Calculated properties

Hf0.5Zr0.5O2, tetragonal, S.G. P42/nmc, cation sites 3.12% Ca and 3.12% W, fully relaxed, single Hf15Zr15CaWO64 SQS by r2SCAN+rVV10 → effective coordination of Ca atoms 7.7, average bond length of Ca 2.342 Å, effective coordination of Hf atoms 6.6, average bond length of Hf 2.138 Å, effective coordination of Zr atoms 6.6, average bond length of Zr 2.149 Å
a (110) superlattice of perovskite SrTiO3 and CaTiO3, 2 and 2 cation planes in turn, stress-free, space group P-1 by r2SCAN+rVV10 (remark: not checked against measurements) → Ca-site ECoN 8.4, max. Ca displacement from ideal site 0.20 Å, average Ti bond length 1.951 Å, shortest Ti–X bond (X = any bonded atom) 1.880 Å, Ti-site ECoN 5.9, max. Ti displacement from ideal site 0.08 Å